Simulation summary

With HSE06 (relaxed in HSE06), we obtain for the F dopant at the O site of amorphous Ga-Zn-O with cation ratio Ga:Zn = 5:1 (remark: a learned potential made the glass; not checked against measurements) a standard deviation over sites of the Fermi level, counted upwards from the conduction band minimum, at which the ion takes two electrons and parts into a neutral O vacancy and a distant ion (charge +1) of 0.31 eV. Calculations on a Ga atom (bonded to 4 O; 2.24 Å from the defect) at interstitial H (charge -1; as H on metal; nearest metals In at 1.8 Å, Ga at 2.2 Å, Zn at 2.6 Å, Zn at 2.7 Å and Ga at 2.9 Å) in amorphous In-Ga-Zn oxide (In:Ga:Zn = 5:1:6) with DFT-r2SCAN (remark: not checked against measurements; a learned potential made the glass; usually not the lowest form at this charge; without the cell's charged background, about 0.2 eV higher per unit of positive charge; with the core hole its sign may differ) yield an initial-state Ga 1s binding-energy shift (relative to its element's mean in the defect-free film) of 0.38 eV and an initial-state Ga 1s binding-energy shift (relative to the same atom without the defect) of -0.01 eV.